DFT results

* PbZrO3 in Pbam, O vacancy, site 4e at 0 0 0.3, in the growth that favours it most: r2SCAN with HSE06 band edges (remark: further charges may be stable) formation energy with the Fermi level at midgap 0.96 eV
* orthorhombic BaF2 (011), outermost layer F, subsurface F and Ba: r2SCAN outward displacement of the outermost F atoms relative to the slab centre -0.34 Å
* As3Mg2PSi2 in C2, #5, missing magnesium atom: r2SCAN with HSE06 band edges (remark: further charges may be stable) (0/-1) CTL above the VBM 0.52 eV, (0/-1) CTL below the CBM 1.31 eV, (-1/-2) CTL above the VBM 0.65 eV, (-1/-2) CTL below the CBM 1.19 eV
* Mo3S8W (0001) in P-6m2, #187, outermost layer S, subsurface W, from the bulk band edges: r2SCAN+rVV10 electron affinity 4.39 eV
* C6H6CdN10O2S in P-1, (101) surface, ending in 2 O (out of C2H2O2N) over S (out of NS), N (out of NS), N, HN2, C2H2N (out of C2H2O2N) and CHN: r2SCAN+rVV10 filled surface-state level above E_v 0.66 eV, tensile surface stress τ averaged over in-plane directions 0.0 N/m
* NaAuIn2 in Cmcm, (100) surface, ending in NaAuIn2 over NaAuIn2: r2SCAN E_surf 0.69 J m-2
* Ta3SiC2 in P63/mmc, (10-10) surface, ending in 0.5 Si (out of TaSi) over Ta (out of TaC), C (out of TaC), TaSi0.5 (out of TaSi) and TaC: r2SCAN E_surf 1.74 J m-2
* Ag2ZnZr2F14 in C2/m, (100) surface, ending in F (out of AgF3) over AgF2 (out of AgF3) and Zr, from the bulk band edges: HSE06 electron affinity 6.42 eV